Computed values

crystal; space group; case; functional; remark; result
La1 P2; Cc, no. 9; -; DFT (LDA); doubtful: it includes the strain energy of another functional's geometry; E_f -1.12 eV atom⁻¹
PbCo2F6; P-31m; neutral Pb-on-Co antisite, 27-atom cell; MVS; -; "total magnetic moment per cell 15 μB; largest single-site spin moment (m_max) 2.780 μB"
InGaAl3Sb5; R3m; -; HISS; -; me* 0.10 m_0
Ag2 Si1 Te3; Cc, no. 9; (010) surface, slab thickness = 13.3 Å; DFT (PBEsol); -; IP 5.18 eV
Al4 Ca1 Ni2 Sc1; Amm2, no. 38; -; optPBE-vdW; -; density of states within about 0.2 eV of the Fermi energy 0.529 states/eV per atom
Cd1 Hg3 Te7 Zn3; R3m, no. 160; neutral mercury-on-zinc antisite defect (site 1 of 3), cell size N_atoms = 42; CAM-B3LYP; -; "calculated largest eigenvalue gap in the neighborhood of the Fermi level 2.931 eV; calculated E_LUMO − E_HOMO 2.931 eV"
Ag1 Al1 O8 S1 Se1; Cm, no. 8; -; DFT (r2SCAN); doubtful: the cell and its end members may not have kept one structure; mixing enthalpy with respect to C2/m AgAlSe2O8 and C2/m AgAlS2O8 7.951 meV/atom
Cu2 In1 Mg1; P63/mmc, no. 194; -; DFT (PBEsol); without LO-TO splitting; maximum zone-center phonon frequency (no LO-TO splitting) 273 1/cm
F6 K2 Na1 Zn1; Fm-3m, no. 225; -; DFT (r2SCAN); -; density of states within about 0.2 eV of the Fermi energy 0.843 states/eV per atom
ordered In0.6Al0.4P0.8As0.2; Imm2, no. 44; (010) surface, slab thickness = 8.1 Å; DFT (PBEsol); -; γ_surf 0.76 J m-2
Ba2 F1 In1 O3; P4/nmm, no. 129; (100) surface, slab thickness = 8.3 Å; DFT (r2SCAN); -; calculated min. direct gap 2.240 eV
cubic Mg2Ge; -; substitutional phosphorus impurity at the magnesium site, 1/16 substitution; GAM; doubtful; substitution energy 0.97 eV